Calculated properties

transition-state theory on rev-vdW-DF2//r2SCAN+rVV10 gives the reaction C4H4N* + H2 → pyrrole + H* at a full inhibitor layer of pyrrole (bound by pyrrole + OH* → C4H4N* + H2O; 2.7 per nm²) on amorphous Al2O3 with 7.2 OH per nm² (1.11 nm² cell, gas at 10 Pa) (remark: r2SCAN+rVV10 missed its lab check on layers' densities and losses; one patch of a glass that a learned potential made; the slab has a lower form) an E_a for desorption of the gaseous product (Arrhenius, 250 °C) of 0.52 eV and a log10[k_des(product) (s⁻¹)] at 250 °C of 11.1.